{"compound": "ytterbium-doped Hf0.5Zr0.5O2 in the polar Pca2_1 phase, Yb on 12.5% of cation sites with compensating V_O on 3.12% of O sites", "system": "stress-free, one quasi-random Hf14Zr14Yb4O62 cell", "method": "HSE06 on r²SCAN+rVV10 geometries", "remark": "not checked against measurements; 4f levels left out", "calculated band gap (counting any defect levels) [eV]": 5.3}
{"compound": "HfO2 in the polar orthorhombic Pca2_1 structure with Al replacing 12.5% and Ti replacing 6.25% of the cations, charge-balanced by vacancies on 3.12% of the O sites", "system": "stress-free, one quasi-random Hf26Al4Ti2O62 cell", "method": "r2SCAN", "remark": "not checked against measurements; the polar phase is strongly distorted", "calculated band gap (counting any defect levels) [eV]": 3.3}